ZrTiS2Se2, sheet / HSE03 (remark: doubtful: it includes the strain energy of another functional's geometry) / mixing energy relative to isostructural TiSSe and ZrSSe sheets 22.99 meV atom⁻¹
cubic BaCa<sub>3</sub>Pd [No. 221], neutral calcium-on-barium antisite defect (Ca<sub>Ba</sub>), 35-atom cell / PBEsol / near-Fermi-level density of states (DOS, window half-width ≈ 0.4 eV) 0.860 states/eV per atom